Q: What does HSE give for Ga-site Os in gallium nitride (charge +3, spin 1, about C3v symmetry, nucleus: Os with 4 N at 1.86 to 1.88 Å, part of the defect and with the most spin) (remark: transition-metal guests' couplings missed their lab check; the orbital term is left out, and may be large; the isotropic part lacks core polarization; in a test radical the isotropic part was over 25% off the all-electron value)?
A: The ¹⁸⁹Os anisotropic hyperfine parameter b (A_∥ = a + 2b) is 5.55 MHz.

Task: estimate the RPBE on rescaled r2SCAN geometries result for an isolated 0.41 nm thick (11-20) slab of trigonal Cu-Al compound Cu2Al3 (No. 164) (2 atomic layers).
Answer: g(E_F), electronic density of states per atom at the Fermi level 0.320 states/(eV atom)

Q: What does harmonic transition-state theory on RPBE//rev-vdW-DF2 give for HCHO* dissociation to HCO* + H* on (CH3)3CN/Mo(110) with 2.9 (CH3)3CN species/nm² (1.75 nm² cell) (remark: any barrier to entering the layer is left out)?
A: The log10 of the unblocked reaction probability per gas-surface encounter at 300 °C (no blocking by the layer) is 0.0.

Q: What does rev-vdW-DF2 give for the reaction AlH(CH3)* → Al(CH3)* + H* on Al-terminated NiAl(100) (remark: this method puts whole depositions too far uphill)?
A: The reaction energy for separately adsorbed reactants and products is -0.27 eV.

Task: estimate the G0W0@ωB97X-D3(BJ)//ωB97X-D3(BJ) result for gaseous SnH3(tBu) (name: (tert-butyl)trihydridotin) (remark: not checked against measurements).
Answer: ionization energy of occupied level 8, counted from the highest, degenerate levels grouped 16.8 eV, ionization energy of occupied level 9, counted from the highest, degenerate levels grouped 18.4 eV, ionization energy of occupied level 10, counted from the highest, degenerate levels grouped 22.4 eV and ionization energy of occupied level 11, counted from the highest, degenerate levels grouped 25.3 eV

Q: What does ωB97X-D3(BJ) give for the reactant-side complex (gas-phase oxidative addition, RhCl(CO)2 + Cl2 → RhCl3(CO)2) (singlet)?
A: The Cl···Cl separation for the bond broken by the reaction is 2.00 Å, the Mayer bond order of the Cl-Cl bond cleaved in the reaction is 1.05, the rhodium–chlorine distance of the shorter bond formed during the reaction is 2.41 Å, the MBO of the shorter Rh–Cl bond formed by the reaction is 0.36, the Rh···Cl separation for the longer bond made in the reaction is 3.67 Å and the Rh-Cl Mayer index, longer of the reaction's new bonds is 0.00.

Task: estimate the r2SCAN+rVV10 on rescaled r2SCAN geometries result for an interstitial P atom in orthorhombic iridium monosilicide (No. 62) (another low site, P takes a site of Si and pushes that atom out, P next to 6 Ir and 2 Si, host Si displaced off the lattice sites, 0.14 Å from the nearest ideal Si site) (remark: not checked against measurements; the lowest interstitial has a host atom off its site, which may take a high barrier to reach).
Answer: energy relative to the most stable r2SCAN site (P with 6 Ir and 2 Si neighbors, host Si displaced off the lattice sites) excluding zero-point energy 0.06 eV

Task: estimate the PBEsol on r2SCAN+rVV10 geometries result for a freestanding ZrO2 membrane with (001) faces and 6 cation layers, derived from the polar oIII polymorph (Pca2_1) (polar axis c, 1×2 cell, with 2 × (OH⁻ added on the positive face and H⁺ added on the negative face), doped with 1 Be for Zr and 1 O vacancy per 53 Å² cell, dopants in the middle layers) (remark: not checked against measurements; includes a rearrangement of a face; sensitive to the arrangement of H; its sign can depend on which middle layer the dopants took).
Answer: E_vac offset change vs. undoped film (P+ face minus P− face) -1.46 eV

Task: estimate the rev-vdW-DF2//r2SCAN+rVV10 result for the etch step *PH2 + *PH → *P + PH3(g) (PH3 forming from PH2 and a neighbouring PH; once the site has reacted with 3 HF) on clean GaP(110) surface (1.25 nm² cell) (remark: not checked against measurements; the initial surface may have a lower form; the product's form varies between like surfaces).
Answer: E(TS) − E(adsorbed products) 0.31 eV

Q: What does ωB97M-V/SMD//B3LYP-D4 with no outer waters give for the aqueous conversion of [Ca(C4H4O6)(OH)(H2O)4]⁻ (distorted octahedral, singlet, ligand bound by 1 carboxyl O, protonated at alcohol O ×2) to [Ca(C4H3O6)(H2O)5]⁻ (pentagonal bipyramidal, singlet, ligand bound by 1 alcohol O and 1 carboxyl O, protonated at alcohol O) (balanced by liquid water; ligand, in any protonation state: L-tartrate) (remark: not checked against measurements)?
A: The standard free energy change ΔG° at 25 °C is 8.0 kJ mol⁻¹.

Q: What does r2SCAN+rVV10 give for the band of the Hf-N stretch of N bonded to two C and Hf (mixed with the skeletal bend at N bonded to two C and Hf; rock of CH3 bonded to N; 2 modes per cell) at the reacting site after the step Ge-O-H* + Hf(NMe2)4 → Ge-O-Hf(NMe2)3* + HNMe2 (earlier: GeCl4 binds at O-H and loses Cl as HCl, then H2O replaces the grafted group's Cl with OH, releasing HCl (three times)) on low-cristobalite SiO2(101) (single-silanol coverage: 4.9 nm⁻²) (1.6 nm² cell) (remark: such values missed their lab check in r2SCAN+rVV10; the product may have lower forms)?
A: The harmonic frequency ω of the band's lowest-frequency mode is 513 cm⁻¹, the max. harmonic freq. in the band is 532 cm⁻¹, the harmonic vibrational frequency for an electric field normal to the surface is 518 cm⁻¹ and the harmonic frequency for in-plane polarization is 526 cm⁻¹.

Task: estimate the harmonic transition-state theory on r2SCAN+rVV10//rev-vdW-DF2 result for the reaction CuI* → Cu* + I* on Al-terminated θ-CuAl2(001) precovered with 6.8 CH3 per nm² (1.46 nm² cell) (remark: the same calculation in rev-vdW-DF2 missed its lab check on clean surfaces' barriers; the surface itself rearranges; the layer rearranges into a higher form than its reference, and a lower one may exist; an adsorbed atom has sunk below the surface; no saddle, as the path falls straight to the products).
Answer: log10 of the backward rate constant in site⁻¹ s⁻¹ at 300 °C and unit coverages 7.7

Q: What does RPBE on r2SCAN geometries give for Ta on Ni's site in amorphous Ni50Zr50 (mean over sites) (remark: the same calculation in r2SCAN missed its lab check; a learned potential made the glass; only 1 site gave a value; sites were chosen for an easy hop of the host's atom)?
A: The activation energy of the vacancy hop relative to that of Ni itself (difference in barriers minus vacancy binding) is -0.10 eV.

Q: What does HSE give for an interstitial Si atom located within the sheet of suspended monolayer WSi2N4?
A: The lowest-energy charge state for a mid-gap Fermi level is 0.00 e, the most positive stable charge state is 1 e and the smallest stable q (signed) is -1 e.

Task: estimate the rev-vdW-DF2//r2SCAN+rVV10 result for β-Si3N4(0001) terminated by 6.0 OH and 6.0 NH per nm², after substitution of 2.0 OH per nm² by Br (1.50 nm² cell) (remark: the starting surface has a lower form).
Answer: ΔE_vac vs. the unmodified surface (referenced to the potential deep in the slab) -0.14 eV

Task: estimate the r2SCAN+rVV10 result for one He atom in BSG dielectric containing four boron atoms per 15 silicon atoms (represented by Si30B8O72) (at one cell's lowest site, centred 2.92 Å from the nearest atom of the undisturbed glass, closest contact He to O 2.93 Å, at rest) (remark: the glass is a bond-switching model).
Answer: highest harmonic eigenfrequency of the guest with the glass immobilised 160 cm⁻¹ and harmonic vibrational frequency of the guest's 2nd highest mode with the glass atoms frozen 100 cm⁻¹